| Compound | Space group | System | experiment | Functional | Compression modulus [GPa] |
|---|---|---|---|---|---|
| K2CdTiO4 | I-4 | - | - | DFT (r2SCAN) | 46 |
| BaBiN3 | Pm-3m | on the lattice of BaBiO3 | - | MACE-MPA-0 (machine-learned potential) | 80 |
| Ba4SO3 | P-43m | - | - | DFT-PBEsol | 47 |
| Lu2TaNbN4O2 | Pm | - | - | DFT-PBEsol | 179 |
| sodium dimolybdate | P-1 | - | - | SevenNet-0 (machine-learned potential) | 41 |
| Ni2InCuSn4 | P-3m1 | on the lattice of Ni2PdCuSn4 | - | DFT (r2SCAN) | 133 |
| Y3Rh2CuIn3 | P-62m | - | - | PET-OMAD-S (machine-learned potential) | 93 |
| ZrTi2Pt2NiGe3 | P1 | P1 order with 56% unlike pairs | - | DFT-PBEsol | 160 |
| pyrite-type silica | Pa-3 | - | SiO2 (amorphous, fused quartz): bulk modulus = 36.9 GPa (293 K) | DFT (LDA) | 341 |
| ScRh2PtB | P4/mmm | - | - | PET-OMat-S (machine-learned potential) | 195 |
| HgMoIr2 | P4/mmm | - | - | PET-MAD-S 1.6 (machine-learned potential) | 220 |
| La2Sc2HfZrPt4 | C222 | - | - | DFT (r2SCAN) | 112 |
| MgCd3TeSe3 | Cm | - | - | PET-OMAD-S (machine-learned potential) | 46 |
| Ti4CoRh | P4/mmm | - | - | MACE-MPA-0 (machine-learned potential) | 178 |
| IrNi6 | R-3m | - | - | SevenNet-l3i5 (machine-learned potential) | 228 |
| PtAg3 | P6_3/mmc | started as Cmcm | - | SOGGA | 136 |